Calculated properties

GGA-PBEsol gives rhombohedral Al₅Ta (space group R-3c) (+0.75% [0001] uniaxial strain) (remark: doubtful) an energy relative to the unstrained cell of 0.731 meV/atom. rigid-ion Morse (force field) gives cobalt blue (Al₂CoO₄) (-3.6% [110] uniaxial strain) an energy relative to the unstrained cell of 9.613 meV/atom and a uniaxial stress, positive in tension of -9.386 GPa. PET-MAD-S 1.6 (machine-learned potential) predicts that monoclinic CNNbTi (space group Cm) (+1.5% biaxial (001) strain at constant perpendicular cell length) has an energy relative to the unstrained cell of 8.297 meV/atom and a mean in-plane stress, positive in tension of 8.221 GPa. CHGNet 0.3.0 (machine-learned potential) gives tetragonal CN₄Ti₅ (space group I4/m) (ε_biax = -0.8% in the (001) plane) an energy relative to the unstrained cell of 1.524 meV/atom and a mean in-plane stress, positive in tension of -2.984 GPa. r²SCAN gives BaPbO3 (space group Imma) (-1% uniaxial strain along [100]) an energy relative to the unstrained cell of 0.950 meV/atom and a uniaxial stress, positive in tension of -1.685 GPa. GGA-PBEsol predicts that gamma-BrCu (ε_biax = +1% in the (001) plane) has an energy relative to the unstrained cell of 0.444 meV/atom and a mean in-plane stress, positive in tension of 0.348 GPa. GGA-PBEsol gives rhombohedral CdMn₄S₅ (space group R-3m) (ε_biax = -0.75% in the (0001) plane) (remark: doubtful) an energy relative to the unstrained cell of 0.777 meV/atom. GFN1-xTB (tight binding) predicts that CoNiSi4 (space group P4/mmm) (-1.5% biaxial strain in the (001) plane) has an energy relative to the unstrained cell of 2.422 meV/atom and a mean in-plane stress, positive in tension of -1.670 GPa. GGA-PBE gives orthorhombic BaO₆PbTi₂ (space group Pmm2) (ε_biax = -3% in the (100) plane) an energy relative to the unstrained cell of 10.07 meV/atom and a mean in-plane stress, positive in tension of -4.136 GPa. MACE-MPA-0+D3(BJ) (machine-learned potential) gives orthorhombic O₆PbSrZr₂ (space group Pmm2) (-3.6% [010] uniaxial strain) an energy relative to the unstrained cell of 11.12 meV/atom and a uniaxial stress, positive in tension of -6.157 GPa. MACE-MPA-0+D3(BJ) (machine-learned potential) predicts that 4H-GaSe (+1% [11-20] uniaxial strain) has an energy relative to the unstrained cell of 0.603 meV/atom and a uniaxial stress, positive in tension of 0.774 GPa. PET-OMAD-S+D3(BJ) (machine-learned potential) gives Mg2SnSiN4 (space group I-4) (+3% biaxial strain in the (001) plane, other dimensions held) an energy relative to the unstrained cell of 20.88 meV/atom and a mean in-plane stress, positive in tension of 8.742 GPa. SevenNet-0 (machine-learned potential) predicts that monoclinic AlFeMnSb (space group P2₁) (+3% [001] uniaxial strain) has an energy relative to the unstrained cell of 3.818 meV/atom and a uniaxial stress, positive in tension of 2.942 GPa. MACE-MPA-0 (machine-learned potential) gives trigonal C₅Mo₂TaW₂ (space group P3m1) ([1-100]–[0001] shear strain: +1.5%) an energy relative to the unstrained cell of 0.929 meV/atom and a shear stress of 1.887 GPa. Stillinger-Weber (force field) predicts that Cd4SSeTe2 (space group Pm) (+3% biaxial strain in the (001) plane) has an energy relative to the unstrained cell of 15.06 meV/atom and a mean in-plane stress, positive in tension of 2.609 GPa. MACE-MPA-0 (machine-learned potential) gives orthorhombic S₄SnSr₂ (space group Ama2) (ε_biax = +2.4% in the (010) plane) an energy relative to the unstrained cell of 6.849 meV/atom and a mean in-plane stress, positive in tension of 1.588 GPa.